dissociation of adsorbed Ru(cyclo[CCHCHCHCHCH]) into Ru* and cyclo[CCHCHCHCHCH]* on Ru(0001) / rev-vdW-DF2 (remark: this method puts whole depositions too far uphill) / reaction energy for separately adsorbed reactants and products: 0.09 eV